r2SCAN with HSE06's shift run on amorphous Zn60In35Sn5 oxide (remark: a learned potential made the glass) finished: n (λ = 633 nm) = 2.154
r2SCAN+rVV10 run on glassy Ge37Se37Te26 (remark: a learned potential made the glass) finished: mass density (ρ) = 4.820 g/cc, modulus of elasticity = 22.9 GPa, CN_avg = 2.73, mean bond length = 2.501 Å, formation energy per atom (E_form) = -0.0893 eV/atom
r2SCAN+rVV10 run on glassy Si0.78H0.22 (density 1.962 g/cm³) (remark: a learned potential made the glass) finished: modulus of elasticity = 74.9 GPa, CN_avg = 4.00, mean bond length = 2.359 Å, formation energy per atom (E_form) = 0.221 eV/atom, P = -0.22 GPa
r2SCAN+rVV10 run on amorphous Zr oxynitride with 50% N (remark: a learned potential made the glass) finished: mass density (ρ) = 5.565 g/cc, modulus of elasticity = 148 GPa, cation coordination number (mean) = 5.88, mean bond length = 2.159 Å, formation energy per atom (E_form) = -2.61 eV/atom
r2SCAN+rVV10 run on glassy Ta2O5-SiO2-La2O3 (21.4 mol% SiO2 and 8 mol% La2O3, balance Ta2O5) (remark: a learned potential made the glass) finished: mass density (ρ) = 6.807 g/cc, modulus of elasticity = 86.4 GPa, cation coordination number (mean) = 5.59, mean bond length = 1.998 Å, formation energy per atom (E_form) = -3.09 eV/atom
r2SCAN+D3 run on glassy S49As33Sb18 (remark: a learned potential made the glass) finished: calculated band gap (tail states excluded) = 1.75 eV
DFT-r2SCAN run on amorphous Ge53Ti22Si19Nb6 oxide (remark: a learned potential made the glass) finished: εs = 7.17
DFT-r2SCAN run on amorphous Ge50Ti50 oxide (remark: a learned potential made the glass) finished: εs = 12.7
DFT-r2SCAN run on amorphous In87Sn13 oxide (remark: a learned potential made the glass) finished: εs = 16.5
r2SCAN+rVV10 run on glassy Te57Ge29Ga14 (remark: a learned potential made the glass) finished: mass density (ρ) = 5.374 g/cc, modulus of elasticity = 26.7 GPa, CN_avg = 3.00, mean bond length = 2.696 Å, formation energy per atom (E_form) = -0.0620 eV/atom
r2SCAN+rVV10 run on amorphous Ge40Te37Se23 (remark: a learned potential made the glass) finished: mass density (ρ) = 5.078 g/cc, modulus of elasticity = 23.9 GPa, CN_avg = 2.81, mean bond length = 2.581 Å, formation energy per atom (E_form) = -0.0324 eV/atom
r2SCAN with HSE06's shift run on glassy Nb2O5-La2O3-Al2O3 (molar ratio 39:35:26) (remark: a learned potential made the glass) finished: calculated Tauc gap = 4.67 eV, n (λ = 633 nm) = 2.030
r2SCAN+rVV10 run on amorphous Y50Hf32Al18 oxide (remark: a learned potential made the glass) finished: mass density (ρ) = 6.319 g/cc, modulus of elasticity = 115 GPa, cation coordination number (mean) = 6.02, mean bond length = 2.174 Å, formation energy per atom (E_form) = -3.71 eV/atom
DFT-r2SCAN run on amorphous La53Al29Sr18 oxide (remark: a learned potential made the glass) finished: εs = 18.8
r2SCAN with HSE06's shift run on glassy SiO2-B2O3 (molar ratio 71.8:28.2) (remark: a learned potential made the glass) finished: calculated Tauc gap = 8.10 eV, n (λ = 633 nm) = 1.471
r2SCAN+rVV10 run on glassy Hf0.56Sc0.44O0.98N0.53 (remark: a learned potential made the glass) finished: mass density (ρ) = 7.452 g/cc, modulus of elasticity = 160 GPa, cation coordination number (mean) = 5.82, mean bond length = 2.132 Å, formation energy per atom (E_form) = -3.03 eV/atom